{"compound": "tetragonal Au2Pt", "space_group": "I4/mmm", "system": "Au(i)^{0}, 27 atoms/cell", "method": "PBEsol", "remark": "doubtful", "DOS within ~0.4 eV of E_F [states/eV per atom]": 0.578}
{"compound": "Ir2Rh7", "space_group": "P-31m", "system": "Ni substituting for Ir, 1 in 6", "method": "HSE06", "DOS within ~0.4 eV of E_F [states/eV per atom]": 0.945}
{"compound": "cubic CaBa3", "space_group": "Fm-3m", "system": "V(Ca)^{0}, 32 atoms/cell", "method": "r2SCAN", "DOS within ~0.4 eV of E_F [states/eV per atom]": 1.492}
{"compound": "rhombohedral Mo2NbHf3N6", "space_group": "R3", "system": "V(Hf)^{0} (site 1 of 3), 48 atoms/cell", "method": "HSE06", "DOS within ~0.4 eV of E_F [states/eV per atom]": 0.263}
{"compound": "Mg3Au", "space_group": "P31m", "method": "HISS", "DOS within ~0.4 eV of E_F [states/eV per atom]": 0.237}
{"compound": "orthorhombic GaCu4Ge", "space_group": "Imma", "method": "optB86b-vdW", "DOS within ~0.4 eV of E_F [states/eV per atom]": 0.228}
{"compound": "Fe3Pd2Ni2", "space_group": "P-1", "method": "PBEsol", "DOS within ~0.4 eV of E_F [states/eV per atom]": 0.991, "electron spin polarization in an energy window around E_F [%]": -52.56, "maximum spin magnetic moment on a single atom [μ_B]": 2.795}
{"compound": "cubic CuPdLaCa", "space_group": "F-43m", "system": "Cu(Pd)^{0}, 32 atoms/cell", "method": "r2SCAN", "DOS within ~0.4 eV of E_F [states/eV per atom]": 0.619}
{"compound": "rhombohedral CoInF6", "space_group": "R-3", "system": "Zn(In), substitution level 1/4", "method": "PBEsol", "DOS within ~0.4 eV of E_F [states/eV per atom]": 0.473, "electron spin polarization in an energy window around E_F [%]": -81.63, "net μ_spin per cell [μ_B]": 17, "maximum spin magnetic moment on a single atom [μ_B]": 3.142}
{"compound": "9R-RuBaO3", "space_group": "R-3m", "system": "Y(Ba) (site 2 of 2), substitution level 1/6", "method": "r2SCAN", "DOS within ~0.4 eV of E_F [states/eV per atom]": 0.564}
{"compound": "rhombohedral SnSi6C2Ge5", "space_group": "R3m", "system": "Pb(Si) (site 5 of 6), substitution level 1/18", "method": "mBEEF", "DOS within ~0.4 eV of E_F [states/eV per atom]": 0.048}
{"compound": "orthorhombic IrZrSi", "space_group": "Pnma", "method": "r2SCAN+rVV10", "DOS within ~0.4 eV of E_F [states/eV per atom]": 0.498}